First-principles data

- YAl3Hf2N4 (Cm): HSEsol calculated Eg 0.0 eV